Computed values

| Compound | Case | Method | Remark | Result |
|---|---|---|---|---|
| amorphous HfO2 with 6.7 OH per nm² | reaction O-H* + HfCp(NMe2)3 → O-Hf(C5H5)(NMe2)2* + HNMe2 (HfCp(NMe2)3 = (cyclopentadienyl)tris(dimethylamido)hafnium) at a full inhibitor layer of benzotriazole (bound by benzotriazole + OH* → C6H4N3* + H2O; 4.2 per nm²), 1.19 nm² cell, gas at 10 Pa | transition-state theory on rev-vdW-DF2//r2SCAN+rVV10 | not checked against measurements; a surface atom is drawn up, over an unknown barrier; from a constrained structure, not a true saddle; one patch of a glass that a learned potential made; the final products' energy is unknown; with estimated vibrations | base-10 logarithm of the per-site net rate in s⁻¹ at 150 °C, assuming no competing reactions -50.7; base-10 logarithm of the per-site net rate in s⁻¹ at 250 °C, assuming no competing reactions -42.4; base-10 logarithm of the per-site net rate in s⁻¹ at 350 °C, assuming no competing reactions -36.7 |
| bare Ru(0001) surface | reaction SiH2(NEt2)2 → SiH(NEt2)2* + H* (SiH2(NEt2)2 = bis(diethylamino)silane) at a full inhibitor layer of butanethiol (bound by BuSH → C4H9S* + ½ H2; 5.7 per nm²), less one molecule per cell,, in-plane cell area 1.57 nm², pressure of the gas 10 Pa | transition-state theory on rev-vdW-DF2//r2SCAN+rVV10 | not checked against measurements; an unconfirmed saddle; assumes that the H is carried off; with estimated vibrations | base-10 logarithm of the per-site net rate in s⁻¹ at 150 °C, assuming no competing reactions -13.9; base-10 logarithm of the per-site net rate in s⁻¹ at 250 °C, assuming no competing reactions -12.0; base-10 logarithm of the per-site net rate in s⁻¹ at 350 °C, assuming no competing reactions -10.6 |
| AlN(0001), with NH2 on three in four of the top Al atoms and NH3 on the rest, carrying the product of N-H* + MoCp2H2 → N-MoH2(C5H5)* + CpH | reaction MoH2(C5H5)* + H2 → MoH3* + CpH, in-plane cell area 1.00 nm², pressure of the gas 10 Pa | transition-state theory on optB88-vdW//r2SCAN+rVV10 | not checked against measurements; a higher saddle may lie on the way; a spin crossing wasn't calculated; the polar slab has an unscreened field; the precursor's own reaction is doubtful; the product can fall back, so it assumes a further step that takes 1 s | base-10 logarithm of the per-site net rate in s⁻¹ at 150 °C, assuming no competing reactions -13.5; base-10 logarithm of the per-site net rate in s⁻¹ at 250 °C, assuming no competing reactions -12.0; base-10 logarithm of the per-site net rate in s⁻¹ at 350 °C, assuming no competing reactions -11.6; base-10 logarithm of the per-site net rate in s⁻¹ at 450 °C, assuming no competing reactions -9.2 |
| OH-covered wurtzite CoO(0001) (5.7 bridging OH/nm²) as a model for the native oxide on Co | reaction O-H* + RuCpEt(CO)2 → O-RuEt(CO)2* + CpH (RuCpEt(CO)2 = dicarbonyl(cyclopentadienyl)(ethyl)ruthenium), in-plane cell area 1.40 nm², pressure of the gas 10 Pa | transition-state theory on r2SCAN+rVV10 | this method missed its lab check on sticking probabilities | base-10 logarithm of the per-site net rate in s⁻¹ at 150 °C, assuming no competing reactions -6.8; base-10 logarithm of the per-site net rate in s⁻¹ at 250 °C, assuming no competing reactions -5.9; base-10 logarithm of the per-site net rate in s⁻¹ at 350 °C, assuming no competing reactions -5.2; base-10 logarithm of the per-site net rate in s⁻¹ at 450 °C, assuming no competing reactions -4.8 |
| amorphous SiO2 surface with 4.1 F atoms per nm² | reaction MoOCl4 → MoOCl4* (with its Mo=O added across a bond of the surface's Si, which opens), in-plane cell area 1.45 nm², pressure of the gas 10 Pa | transition-state theory on r2SCAN+rVV10 | this method missed its lab check on sticking probabilities; a higher saddle may lie on the way; one patch of a glass that a learned potential made; the product can fall back, so it assumes a further step that takes 1 s; the slab has a lower form; with estimated vibrations | base-10 logarithm of the per-site net rate in s⁻¹ at 150 °C, assuming no competing reactions -14.0; base-10 logarithm of the per-site net rate in s⁻¹ at 250 °C, assuming no competing reactions -14.0; base-10 logarithm of the per-site net rate in s⁻¹ at 350 °C, assuming no competing reactions -14.0; base-10 logarithm of the per-site net rate in s⁻¹ at 450 °C, assuming no competing reactions -14.0 |
| Si0.5Ge0.5(100) whose mixed Si-Ge dimers bear OH on Si and H on Ge, on alternating sides of the row | reaction Ge-H* + MoOCl4 → Ge-(MoOCl4·H)*, in-plane cell area 1.22 nm², pressure of the gas 10 Pa | transition-state theory on HSE06-D3(BJ)//r2SCAN+rVV10 | r2SCAN+rVV10 missed its lab check on sticking probabilities; an electron probably moves on adsorption; one random arrangement of the alloy; the product can fall back, so it assumes a further step that takes 1 s; with estimated vibrations | base-10 logarithm of the per-site net rate in s⁻¹ at 150 °C, assuming no competing reactions -12.8; base-10 logarithm of the per-site net rate in s⁻¹ at 250 °C, assuming no competing reactions -10.7; base-10 logarithm of the per-site net rate in s⁻¹ at 350 °C, assuming no competing reactions -9.2; base-10 logarithm of the per-site net rate in s⁻¹ at 450 °C, assuming no competing reactions -8.3 |
| disordered RuO2 on Ru(0001) with an OH density of 3.8 nm⁻² (ruthenium native-oxide model) | reaction Ru(EtCp)2 → C14H17Ru* + H* (by C-H scission; Ru(EtCp)2 = bis(ethylcyclopentadienyl)ruthenium) at a full inhibitor layer of bis(dimethylamino)dimethylsilane (bound by SiMe2(NMe2)2 + H* → SiC4H12N* + C2H7N; 1.9 per nm²), in-plane cell area 1.57 nm², pressure of the gas 10 Pa | transition-state theory on r2SCAN+rVV10 | not checked against measurements; an unconfirmed saddle; one patch of a glass that a learned potential made; the product can fall back, so it assumes a further step that takes 1 s; with estimated vibrations | base-10 logarithm of the per-site net rate in s⁻¹ at 150 °C, assuming no competing reactions -34.9; base-10 logarithm of the per-site net rate in s⁻¹ at 250 °C, assuming no competing reactions -31.0; base-10 logarithm of the per-site net rate in s⁻¹ at 350 °C, assuming no competing reactions -28.4 |
| clean TiN(100) surface | reaction Ru(cymene)(chd) → Ru(cymene)* + chd* (Ru(cymene)(chd) = (1,3-cyclohexadiene)(p-cymene)ruthenium) at a full inhibitor layer of acetic acid (bound by AcOH → C2H3O2* + ½ H2; 5.6 per nm²), in-plane cell area 1.78 nm², pressure of the gas 10 Pa | transition-state theory on rev-vdW-DF2//r2SCAN+rVV10 | not checked against measurements; a surface atom is drawn up, over an unknown barrier; from a constrained structure, not a true saddle; its electronic state is in doubt; the final products' energy is unknown; the inhibitors move aside, over an unknown barrier; with estimated vibrations | base-10 logarithm of the per-site net rate in s⁻¹ at 150 °C, assuming no competing reactions -79.2; base-10 logarithm of the per-site net rate in s⁻¹ at 250 °C, assuming no competing reactions -64.5; base-10 logarithm of the per-site net rate in s⁻¹ at 350 °C, assuming no competing reactions -54.6 |
| amorphous Al2O3 with 7.2 OH per 100 Å² of surface | reaction O-[C3H9Si]* + WOCl4 → O-WOCl3* + [C3H9Si]Cl at a full inhibitor layer of (dimethylamino)trimethylsilane (bound by SiMe3(NMe2) + H* → SiC3H9* + C2H7N; 2.7 per nm²), less one molecule per cell,, in-plane cell area 1.11 nm², pressure of the gas 10 Pa | transition-state theory on HSE06-D3(BJ)//r2SCAN+rVV10 | not checked against measurements; one patch of a glass that a learned potential made; the slab has a lower form; with estimated vibrations | base-10 logarithm of the per-site net rate in s⁻¹ at 250 °C, assuming no competing reactions -1.1; base-10 logarithm of the per-site net rate in s⁻¹ at 400 °C, assuming no competing reactions -0.1; base-10 logarithm of the per-site net rate in s⁻¹ at 550 °C, assuming no competing reactions -0.2 |
| (0001)-oriented hexagonal La2O3 with a hydroxyl-terminated surface carrying 10.0 OH sites per nm² | reaction O-H* + MoF6 → O-MoF5* + HF (with that O pulled off the surface in the product's settled form), in-plane cell area 1.20 nm², pressure of the gas 10 Pa | transition-state theory on HSE06-D3(BJ)//r2SCAN+rVV10 | r2SCAN+rVV10 missed its lab check on sticking probabilities; a higher saddle may lie on the way; an unconfirmed saddle; an upper limit; includes a surface proton's move; the slab has a lower form; the surface has many forms, and lower ones may exist | base-10 logarithm of the per-site net rate in s⁻¹ at 150 °C, assuming no competing reactions -10.9; base-10 logarithm of the per-site net rate in s⁻¹ at 250 °C, assuming no competing reactions -6.6; base-10 logarithm of the per-site net rate in s⁻¹ at 350 °C, assuming no competing reactions -3.6; base-10 logarithm of the per-site net rate in s⁻¹ at 450 °C, assuming no competing reactions -1.5 |
| a-Si3N4 with 4.3 NH2/nm² and 4.3 NH/nm² | reaction N-H* + SiHCl3 → N-SiHCl2* + HCl, in-plane cell area 1.16 nm², pressure of the gas 10 Pa | transition-state theory on HSE06-D3(BJ)//r2SCAN+rVV10 | r2SCAN+rVV10 missed its lab check on sticking probabilities; a lower path may exist; an adduct forms first, over the path's highest saddle; includes a surface proton's move; its edge-sharing tetrahedra may be unusually reactive; one patch of a glass that a learned potential made; the adsorbed by-product has given its proton to another atom; the slab has a lower form | base-10 logarithm of the per-site net rate in s⁻¹ at 150 °C, assuming no competing reactions 2.9; base-10 logarithm of the per-site net rate in s⁻¹ at 250 °C, assuming no competing reactions 2.3; base-10 logarithm of the per-site net rate in s⁻¹ at 350 °C, assuming no competing reactions 1.8; base-10 logarithm of the per-site net rate in s⁻¹ at 450 °C, assuming no competing reactions 1.5 |
| hydroxylated m-ZrO2(-111) with 4.5 bridging OH/nm² | reaction [C2H5O]* + MoCl5 → Cl* + [C2H5O]MoCl4 at a full inhibitor layer of ethanol (bound by EtOH + OH* → C2H5O* + H2O; 4.5 per nm²), less one molecule per cell,, in-plane cell area 1.33 nm², pressure of the gas 10 Pa | transition-state theory on rev-vdW-DF2//r2SCAN+rVV10 | not checked against measurements; in the adsorbed product the ligand only bridges to the surface; no saddle was found; the products lie above the transition state; with estimated vibrations | base-10 logarithm of the per-site net rate in s⁻¹ at 250 °C, assuming no competing reactions 4.1; base-10 logarithm of the per-site net rate in s⁻¹ at 400 °C, assuming no competing reactions 4.1; base-10 logarithm of the per-site net rate in s⁻¹ at 550 °C, assuming no competing reactions 4.0 |
| bare Ir(111) surface | reaction Hf(NMe2)4 → C8H23HfN4* + H* (by C-H scission; Hf(NMe2)4 = tetrakis(dimethylamido)hafnium) at a full inhibitor layer of (dimethylamino)trimethylsilane (bound by SiMe3(NMe2) → SiC5H14N* + ½ H2; 1.9 per nm²), in-plane cell area 1.59 nm², pressure of the gas 10 Pa | transition-state theory on optB88-vdW//r2SCAN+rVV10 | not checked against measurements; assumes that the H is carried off; with estimated vibrations | base-10 logarithm of the per-site net rate in s⁻¹ at 150 °C, assuming no competing reactions -10.6; base-10 logarithm of the per-site net rate in s⁻¹ at 250 °C, assuming no competing reactions -10.0; base-10 logarithm of the per-site net rate in s⁻¹ at 350 °C, assuming no competing reactions -9.6 |
| clean NiAl(110) surface | reaction HfCp(NMe2)3 → C11H22HfN3* + H* (by C-H scission; HfCp(NMe2)3 = (cyclopentadienyl)tris(dimethylamido)hafnium), in-plane cell area 0.92 nm², pressure of the gas 10 Pa | transition-state theory on rev-vdW-DF2//r2SCAN+rVV10 | this method missed its lab check on sticking probabilities; assumes that the H is carried off; crowded by its periodic images | base-10 logarithm of the per-site net rate in s⁻¹ at 150 °C, assuming no competing reactions -3.7; base-10 logarithm of the per-site net rate in s⁻¹ at 250 °C, assuming no competing reactions -3.7; base-10 logarithm of the per-site net rate in s⁻¹ at 350 °C, assuming no competing reactions -3.8; base-10 logarithm of the per-site net rate in s⁻¹ at 450 °C, assuming no competing reactions -3.8 |
| bare W(110) surface | reaction MoF6 → MoF5* + F* at a full inhibitor layer of butanal (bound by butanal → C4H7O* + ½ H2; 4.0 per nm²), in-plane cell area 1.48 nm², pressure of the gas 10 Pa | transition-state theory on rev-vdW-DF2//r2SCAN+rVV10 | not checked against measurements; from a constrained structure, not a true saddle; the adsorbed precursor is ionized, so this holds only at about one per cell; the product can fall back, so it assumes a further step that takes 1 s; the top may be a constrained point on the way into the layer; with estimated vibrations | base-10 logarithm of the per-site net rate in s⁻¹ at 250 °C, assuming no competing reactions -2.8; base-10 logarithm of the per-site net rate in s⁻¹ at 400 °C, assuming no competing reactions -5.0; base-10 logarithm of the per-site net rate in s⁻¹ at 550 °C, assuming no competing reactions -6.4 |
| H-terminated Si(110) (one H per top-layer Si atom) | reaction Si3H8 → SiH(SiH3)2* + H* (opening one of the surface's Si-Si bonds), in-plane cell area 1.25 nm², pressure of the gas 10 Pa | transition-state theory on ωB97M-V//r2SCAN+rVV10 | r2SCAN+rVV10 missed its lab check on sticking probabilities; the product can fall back, so it assumes a further step that takes 1 s; with estimated vibrations | base-10 logarithm of the per-site net rate in s⁻¹ at 150 °C, assuming no competing reactions -29.4; base-10 logarithm of the per-site net rate in s⁻¹ at 250 °C, assuming no competing reactions -23.8; base-10 logarithm of the per-site net rate in s⁻¹ at 350 °C, assuming no competing reactions -20.0; base-10 logarithm of the per-site net rate in s⁻¹ at 450 °C, assuming no competing reactions -17.5 |